Formula; Space group; Theory; Calculated direct gap E_g^dir [eV]; Calculated band gap with SOC [eV]
BaO3; Aea2, no. 41; HSE; 4.49; 4.49